formula	system	functional	result
α-Al$_{2}$O$_{3}$	missing Al atom, charge -2, spin 1/2, about C1 symmetry, nucleus: Al with 6 O at 1.91 to 1.93 Å, part of the defect, 3.76 Å from the atom with the most spin	PBEsol on HSE06 geometries	²⁷Al C$_{Q}$ 3.67 MHz; net spin within the atom's Voronoi cell 0.000 electrons
gaseous Si(OEt)3	name: triethoxosilicon	ωB97X-D3(BJ)	net atomic charge of silicon in the Hirshfeld scheme 0.39 e; Hirshfeld charge on each ethoxo ligand -0.13 e; spin population (Hirshfeld) of the silicon atom 0.70; Hirshfeld spin population on each ethoxo ligand 0.1